DFT results

Q: What does TM give for the (010) face of CdSn$_{5}$Se$_{6}$ (C2/m) (t$_{film}$ = 12.5 Å)?
A: The E$_{vac}$ − E$_{VBM}$ is 4.62 eV.

Q: What does HSE06 give for the (001) surface of Tl2ReCl2Br4 (C2/m) (11.8 Å film) (remark: not the ground state)?
A: The E$_{vac}$ − E$_{VBM}$ is 6.74 eV.

Task: estimate the r²SCAN result for the (010) face of HgZn$_{3}$SSe$_{3}$ (Cm) (t$_{film}$ = 4.0 Å).
Answer: E$_{vac}$ − E$_{VBM}$ 5.99 eV

Task: estimate the r2SCAN+rVV10 result for a two-dimensional structure of CuC$_{3}$NH$_{4}$I.
Answer: E$_{vac}$ − E$_{VBM}$ 4.49 eV

Task: estimate the r²SCAN result for the (010) face of Y$_{6}$CoBr$_{10}$ (P-1) (t$_{film}$ = 8.0 Å).
Answer: E$_{vac}$ − E$_{VBM}$ 4.08 eV

Task: estimate the LDA result for the (100) face of RbKMgH$_{4}$ (I4mm) (t$_{film}$ = 8.1 Å).
Answer: E$_{vac}$ − E$_{VBM}$ 3.35 eV

Task: estimate the rVV10 result for a two-dimensional structure of YFBr$_{2}$ (Immm) (4L).
Answer: E$_{vac}$ − E$_{VBM}$ 7.43 eV

Q: What does LDA give for the (11-20) face of InGa$_{2}$B$_{2}$Sb$_{5}$ (R3m) (t$_{film}$ = 8.2 Å)?
A: The E$_{vac}$ − E$_{VBM}$ is 4.72 eV.

Task: estimate the SOGGA result for the (11-20) face of Ba$_{4}$SSe$_{3}$ (R-3m) (t$_{film}$ = 11.5 Å).
Answer: E$_{vac}$ − E$_{VBM}$ 3.75 eV

Q: What does HISS give for the (010) face of Bi$_{3}$SbTe$_{6}$ (P2$_{1}$/m) (t$_{film}$ = 4.3 Å)?
A: The E$_{vac}$ − E$_{VBM}$ is 5.48 eV.

Task: estimate the r²SCAN result for the (110) surface of CdZnSSe (Pmn21) (14.0 Å film).
Answer: E$_{vac}$ − E$_{VBM}$ 6.07 eV

Q: What does r2SCAN+D3(BJ) give for the (010) surface of Cd2HgS2Se (Imm2) (4.2 Å film)?
A: The E$_{vac}$ − E$_{VBM}$ is 5.76 eV.

Q: What does HSE06 give for the (100) face of CaHfV$_{2}$O$_{8}$ (I-4m2) (t$_{film}$ = 7.0 Å)?
A: The E$_{vac}$ − E$_{VBM}$ is 8.58 eV.

Q: What does HSE06 give for the (001) face of EuHfS$_{3}$ (Pnma) (t$_{film}$ = 12.9 Å)?
A: The E$_{vac}$ − E$_{VBM}$ is 5.33 eV.

Q: What does r²SCAN give for a (101) slab of LaOBr (lanthanum oxide bromide) (thickness ≈ 14 Å)?
A: The E$_{vac}$ − E$_{VBM}$ is 4.53 eV.

Q: What does HSE06 give for a (11-20) slab of MgCu$_{2}$Se$_{2}$ (film thickness ~8 Å, plane indexed on the ordered lattice, Te replacing the outermost Se atoms)?
A: The E$_{vac}$ − E$_{VBM}$ is 4.91 eV.

Q: What does r²SCAN give for the (010) face of MgCdTe$_{2}$ (Cm) (t$_{film}$ = 9.2 Å)?
A: The E$_{vac}$ − E$_{VBM}$ is 5.87 eV.

Task: estimate the r²SCAN result for the (100) face of MgBeZn$_{2}$O$_{4}$ (I-42m) (t$_{film}$ = 4.4 Å).
Answer: E$_{vac}$ − E$_{VBM}$ 5.73 eV

Task: estimate the vdW-DF3-opt1 result for the (010) face of SrGaBi (Pnma) (t$_{film}$ = 9.7 Å).
Answer: E$_{vac}$ − E$_{VBM}$ 3.81 eV

Task: estimate the optB88-vdW result for the (010) face of Hg$_{2}$ZnS$_{3}$ (Cmc2$_{1}$) (t$_{film}$ = 3.5 Å).
Answer: E$_{vac}$ − E$_{VBM}$ 5.79 eV

Task: estimate the BEEF-vdW result for the (010) surface of Cd4ZnS3Se2 (Cm) (4.1 Å film).
Answer: E$_{vac}$ − E$_{VBM}$ 6.16 eV

Q: What does HSE06 give for a neutral zirconium vacancy in a sheet of HfZrS$_{2}$Te$_{2}$ (simulation box of 36 atoms) (remark: doubtful)?
A: The E$_{vac}$ − E$_{VBM}$ is 5.93 eV.

Task: estimate the r²SCAN result for the (110) face of LiAlO$_{2}$ (lithium aluminium oxide) (I4$_{1}$/amd) (t$_{film}$ = 8.2 Å).
Answer: E$_{vac}$ − E$_{VBM}$ 6.04 eV

Task: estimate the HSE06 result for a two-dimensional structure of ilmenite-type SnTiO$_{3}$ (R-3) (2L).
Answer: E$_{vac}$ − E$_{VBM}$ 5.10 eV

Task: estimate the HSE06 result for the (110) face of Sc$_{2}$InAlN$_{4}$ (P4mm) (t$_{film}$ = 4.5 Å).
Answer: E$_{vac}$ − E$_{VBM}$ 4.41 eV

Task: estimate the OFR2 result for a two-dimensional structure of Pt$_{2}$S$_{3}$Se (C2/m) (2L).
Answer: E$_{vac}$ − E$_{VBM}$ 5.72 eV

Q: What does PBEsol give for the (110) face of Li$_{2}$CaBr$_{4}$ (C2/m) (t$_{film}$ = 12.1 Å)?
A: The E$_{vac}$ − E$_{VBM}$ is 7.03 eV.

Task: estimate the r²SCAN result for S substituting for Se (3-fold site) in a sheet of HfSe3 (1 in 48).
Answer: E$_{vac}$ − E$_{VBM}$ 5.59 eV

Task: estimate the MS-PBEl result for the (010) surface of RbSr2TaO5 (Immm) (12.5 Å film).
Answer: E$_{vac}$ − E$_{VBM}$ 4.66 eV

Task: estimate the HSEsol result for a sheet of Bi2SSeI2 (Pm) (2 layers) (remark: doubtful).
Answer: E$_{vac}$ − E$_{VBM}$ 6.48 eV

Q: What does LDA give for cadmium at the thallium position in a sheet of CaTlI$_{3}$ (substituted fraction x = 1/6) (remark: doubtful)?
A: The E$_{vac}$ − E$_{VBM}$ is 4.61 eV.

Task: estimate the PBEsol result for the (010) face of SrCa$_{5}$Se$_{6}$ (C2/m) (t$_{film}$ = 18.9 Å).
Answer: E$_{vac}$ − E$_{VBM}$ 4.42 eV